Simulation summary

PBEsol ΔSCF on r2SCAN+rVV10 geometries predicts that a surface Zn atom (bonded to 4 O, and to Cl of the adsorbate; 3.4 Å below the adsorbate-free surface's top heavy atom) beside intact adsorbed SiCl4 on amorphous InGaZnO4 with 6.9 OH groups/nm² (coverage 0.86 per nm²) (remark: its lab check passed, but had no case like this; one small patch, and a learned potential made the glass; the surface is metastable, as it has a lower form; its calibration, in a metal, may not carry over; at best metastable, as a reacted form is lower) has an E_B(Zn 2p3/2) (adsorbate-free surface E_vac = 0, calibrated to one experimental line) of 1025.96 eV.